wurtzite AlN with Li on 12.5% of the cation sites and P on 12.5% of the cation sites, stress-free, one quasi-random Al36Li6P6N48 cell, single domain | HSE06 (remark: not checked against measurements) | elastic tensor component C11: 325 GPa | elastic tensor component C12: 112 GPa | elastic tensor component C13: 100 GPa | elastic tensor component C33: 263 GPa | elastic tensor component C44: 102 GPa
polar Pca2₁ Hf0.5Zr0.5O2 containing Ba on 3.12% of cation sites together with compensating O-site vacancies on 1.56% of O sites, (111) thin film under +3% epitaxial strain, equal biaxial, one Zr16Hf15BaO63 SQS supercell, single-domain, Cartesian 1 along the longest lattice vector of the polar cell, 3 along +P with fluorite as the zero of polarization | r²SCAN+rVV10 (remark: not checked against measurements) | elastic tensor component C11: 213 GPa | elastic tensor component C22: 333 GPa | elastic tensor component C33: 339 GPa | elastic tensor component C23: 93 GPa | elastic tensor component C13: 44 GPa | elastic tensor component C12: 66 GPa
Y-substituted wurtzite GaN (16.7% cation-site substitution), (0001) film, ε_xx = ε_yy = 0%, single SQS cell (Ga40Y8N48), single ferroelectric domain | LDA (remark: not checked against measurements) | elastic tensor component C11: 290 GPa | elastic tensor component C12: 137 GPa | elastic tensor component C13: 119 GPa | elastic tensor component C33: 284 GPa | elastic tensor component C44: 75 GPa
polar orthorhombic (Pca21) Hf0.5Zr0.5O2 with uncompensated vacancies on 1.56% of the O sites, (001) film at 0% biaxial strain, one quasi-random Hf16Zr16O63 cell, single domain, axis 1 the long one and 3 along the polarization as counted from fluorite | r2SCAN (remark: not checked against measurements) | elastic tensor component C11: 371 GPa | elastic tensor component C22: 395 GPa | elastic tensor component C33: 379 GPa | elastic tensor component C23: 126 GPa | elastic tensor component C13: 108 GPa | elastic tensor component C12: 144 GPa
polar Pca2₁ ZrO2 containing Ga on 6.25% of cation sites together with compensating O-site vacancies on 1.56% of O sites, (001) thin film under -1% epitaxial strain, equal biaxial, one Zr30Ga2O63 SQS supercell, single-domain, Cartesian 1 along the longest lattice vector of the polar cell, 3 along +P with fluorite as the zero of polarization | LDA (remark: not checked against measurements) | elastic tensor component C11: 381 GPa | elastic tensor component C22: 403 GPa | elastic tensor component C33: 411 GPa | elastic tensor component C23: 148 GPa | elastic tensor component C13: 130 GPa | elastic tensor component C12: 176 GPa
(Zn, Ge)-codoped w-GaN with Zn on 4.17% and Ge on 4.17% of cation sites, zero stress, one Ga44Zn2Ge2N48 special quasirandom structure (SQS), single-domain | r²SCAN+rVV10 (remark: not checked against measurements) | elastic tensor component C11: 360 GPa | elastic tensor component C12: 136 GPa | elastic tensor component C13: 98 GPa | elastic tensor component C33: 399 GPa | elastic tensor component C44: 95 GPa
(Zn, Ti)-codoped w-AlN with Zn on 8.33% and Ti on 8.33% of cation sites, (0001) film, ε_xx = ε_yy = -3%, single SQS cell (Al40Zn4Ti4N48), single ferroelectric domain | r2SCAN (remark: not checked against measurements) | elastic tensor component C11: 421 GPa | elastic tensor component C12: 182 GPa | elastic tensor component C13: 121 GPa | elastic tensor component C33: 415 GPa | elastic tensor component C44: 96 GPa
(Ca, Ti)-codoped w-AlN with Ca on 16.7% and Ti on 16.7% of cation sites, (0001) film, ε_xx = ε_yy = -2%, single SQS cell (Al32Ca8Ti8N48), single ferroelectric domain | r2SCAN (remark: not checked against measurements) | elastic tensor component C11: 305 GPa | elastic tensor component C12: 146 GPa | elastic tensor component C13: 118 GPa | elastic tensor component C33: 281 GPa | elastic tensor component C44: 75 GPa
polar Pca2₁ Hf0.75Zr0.25O2 containing Ba on 3.12% of cation sites together with compensating O-site vacancies on 1.56% of O sites, cell and ions relaxed to zero stress, single Hf23Zr8BaO63 SQS cell, single-domain state, 1 along the long axis, 3 along P measured from the fluorite phase | HSE06 (remark: not checked against measurements) | elastic tensor component C11: 350 GPa | elastic tensor component C22: 380 GPa | elastic tensor component C33: 383 GPa | elastic tensor component C23: 121 GPa | elastic tensor component C13: 99 GPa | elastic tensor component C12: 129 GPa
w-Al0.75Sc0.25N with 6.25% Zr and 2.08% compensating vacancies on the cation sublattice, zero stress, one Al32Sc12Zr3N48 special quasirandom structure (SQS), single-domain | HSE06 (remark: not checked against measurements) | elastic tensor component C11: 306 GPa | elastic tensor component C12: 152 GPa | elastic tensor component C13: 127 GPa | elastic tensor component C33: 215 GPa | elastic tensor component C44: 108 GPa
Al,Ce-codoped polar orthorhombic (Pca2_1) ZrO2 with Al on 6.25% and Ce on 3.12% of the cation sites and compensating vacancies on 1.56% of the O sites, cell and ions relaxed to zero stress, single Zr29Al2CeO63 SQS cell, single-domain state, 1 along the long axis, 3 along P measured from the fluorite phase | HSE06 (remark: not checked against measurements) | elastic tensor component C11: 306 GPa | elastic tensor component C22: 389 GPa | elastic tensor component C33: 384 GPa | elastic tensor component C23: 132 GPa | elastic tensor component C13: 96 GPa | elastic tensor component C12: 124 GPa
Sc-substituted wurtzite GaN (33.3% cation-site substitution), (0001) film, ε_xx = ε_yy = +3%, single SQS cell (Ga32Sc16N48), single ferroelectric domain | r2SCAN (remark: not checked against measurements) | elastic tensor component C11: 257 GPa | elastic tensor component C12: 115 GPa | elastic tensor component C13: 110 GPa | elastic tensor component C33: 175 GPa | elastic tensor component C44: 92 GPa
ZrO2:(Y,F) in the polar Pca2₁ phase, 3.12% cation-site Y and 1.56% anion-site F, cell and ions relaxed to zero stress, single Zr31YO63F SQS cell, single-domain state, 1 along the long axis, 3 along P measured from the fluorite phase | PBEsol (remark: not checked against measurements) | elastic tensor component C11: 360 GPa | elastic tensor component C22: 371 GPa | elastic tensor component C33: 360 GPa | elastic tensor component C23: 125 GPa | elastic tensor component C13: 111 GPa | elastic tensor component C12: 144 GPa
La,Ce-codoped polar orthorhombic (Pca2_1) Hf0.5Zr0.5O2 with La on 12.5% and Ce on 6.25% of the cation sites and compensating vacancies on 3.12% of the O sites, cell and ions relaxed to zero stress, single Hf13Zr13La4Ce2O62 SQS cell, single-domain state, 1 along the long axis, 3 along P measured from the fluorite phase | PBEsol (remark: not checked against measurements; the polar phase is strongly distorted) | elastic tensor component C11: 322 GPa | elastic tensor component C22: 360 GPa | elastic tensor component C33: 356 GPa | elastic tensor component C23: 133 GPa | elastic tensor component C13: 115 GPa | elastic tensor component C12: 128 GPa
(Mg, Zr)-codoped w-AlN with Mg on 8.33% and Zr on 8.33% of cation sites, (0001) film, ε_xx = ε_yy = +3%, single SQS cell (Al40Mg4Zr4N48), single ferroelectric domain | LDA (remark: not checked against measurements) | elastic tensor component C11: 306 GPa | elastic tensor component C12: 114 GPa | elastic tensor component C13: 120 GPa | elastic tensor component C33: 193 GPa | elastic tensor component C44: 118 GPa
polar orthorhombic (Pca21) ZrO2 with Ti on 6.25% of the cation sites, (111) thin film under -2% epitaxial strain, equal biaxial, one Zr30Ti2O64 SQS supercell, single-domain, Cartesian 1 along the longest lattice vector of the polar cell, 3 along +P with fluorite as the zero of polarization | r²SCAN+rVV10 (remark: not checked against measurements) | elastic tensor component C11: 413 GPa | elastic tensor component C22: 392 GPa | elastic tensor component C33: 364 GPa | elastic tensor component C23: 126 GPa | elastic tensor component C13: 123 GPa | elastic tensor component C12: 169 GPa